## yttrium and tantalum co-doped tetragonal-phase Hf$_{0.5}$Zr$_{0.5}$O$_{2}$ (P42/nmc), at 6.25% and 6.25% of cation sites, respectively, lattice-matched to the polar phase's (001) plane under -2% biaxial strain, own minimum-energy orientation, cation disorder from a single Hf$_{14}$Zr$_{14}$Y$_{2}$Ta$_{2}$O$_{64}$ SQS
r²SCAN+rVV10 results
effective coordination number around Ta: 4.6
mean Ta bond length: 1.943 Å
effective coordination number around O: 3.2
mean O bond length: 2.134 Å

## lanthanum- and tantalum-doped TiO$_{2}$ anatase (1 La and 1 Ta in place of titanium in 16 formula units), minimum-energy configuration among those examined, symmetry C2, at zero applied stress
r²SCAN+rVV10 results
remark: not checked against measurements
effective number of nearest neighbors around Ta: 5.8
maximum Ta displacement from the ideal position: 0.00 Å
mean lanthanum–ligand distance: 2.341 Å
min. La bond length: 2.324 Å
effective number of nearest neighbors around La: 6
maximum La displacement from the ideal position: 0.06 Å